Crystal & System & Theory & ¹⁷O principal hyperfine coupling constant (smallest in magnitude) [MHz] & ¹⁷O HFC principal value A_ii (second largest in magnitude) [MHz] & Oxygen-17 hyperfine interaction tensor eigenvalue farthest from zero [MHz] & Core-polarization contribution to the ¹⁷O isotropic hyperfine coupling constant [MHz] \\
\hline
baddeleyite-type HfO₂ & Os(Hf) center, charge -1, spin 1/2, about C1 symmetry, nucleus: O with 1 Os at 2.01 Å and 2 Hf at 2.03 to 2.07 Å, 2.01 Å from the atom with the most spin & HSE06 & 2.24 & 5.03 & -12.1 & 2.42 \\